monoclinic HfO2 (P21/c), Os on Hf's site, net spin 3 μB at charge +1 and 2 μB at charge 0 / DD-r2SCAN (remark: the host also self-traps holes; such values missed their lab check) / free-to-bound emission linewidth at 0 K (hole capture in charge state 0) 0.52 eV